First-principles data

PBE gives ordered MgZr0.5Ti0.5O3 in No. 123 (P = 5 GPa) a min. optical phonon freq. at Γ (imag. as negative) of -314.7 cm⁻¹.
LDA gives Ag1 Cu1 In1 in No. 107 (keeping the CuInSn lattice) a density of states within about 0.2 eV of the Fermi energy of 0.347 states/eV per atom.
PET-MAD-S 1.6 (machine-learned potential) predicts that FeB-type TiSi in Pnma (-1.5% uniaxial strain along [100]) has a total energy per atom referenced to zero strain of 1.737 meV/atom and an axial stress under uniaxial loading (tensile positive) of -2.458 GPa.
r2SCAN predicts that Al1 C3 Ta4 in No. 194 has an enthalpy of formation of -0.7 eV/atom.
PBEsol gives Co1 Fe2 Pd1 in No. 47 ((010) plane strained biaxially by -1.5%) a volume of 12 Å3/atom.
PBE0@PBE predicts that Ge1 Rb2 S3 in No. 12 ((100) plane strained biaxially by -1%) has a calculated Eg^dir of 4.113 eV.
GFN1-xTB (tight binding) gives anatase (TiO2) ((100) plane strained biaxially by +3%) (remark: doubtful) a CBM effective mass of 1.15 m₀. Experiment gives unstrained TiO2 (anatase, I41/amd) an electron mass of 1 m_e (single crystal).
PBE predicts that ZrCu2Au in Fm-3m has a min. optical phonon freq. at Γ (imag. as negative) of 122.6 cm⁻¹.
PBE+D3(BJ) predicts that Ga4Se3S in P3m1 (+1% uniaxial strain along [1-100]) has a lattice parameter along the a axis of 3.763 Å, a c-axis lattice parameter of 15.71 Å, a theoretical density of 4.750 g/cm3, a mean NN distance of 2.445 Å, a shortest Ga–neighbor distance in the first coordination shell of 2.395 Å and a maximum first-shell bond length around gallium of 2.480 Å.
SevenNet-0 (machine-learned potential) gives Hf1 O8 Si1 Sn2 in No. 47 a min. optical phonon freq. at Γ (imag. as negative) of -42.02 cm⁻¹.
PBE gives Lu4FeIn6Ga6 in Im-3m a highest spin moment of any atom of 1.470 Bohr magnetons.
r2SCAN predicts that C5 Hf2 Nb1 Ti2 in No. 44 has a density of states within about 0.2 eV of the Fermi energy of 0.194 states/eV per atom.
LDA predicts that Co2 Fe2 Pd1 in No. 107 has a net spin moment of 1.7 μB per atom.
WC predicts that AgF in Pm-3m has an average band velocity magnitude at EF of 1.936 10⁵ m/s.
PBEsol predicts that O7 Sc1 Ti2 Y1 in No. 5 (uniaxial [100] strain of -2%) has a volume of 14 Å3/atom.
PBE predicts that Cr1 N2 Zr1 in No. 187 (remark: not the ground state) has a net spin moment of 0.7 μB per atom.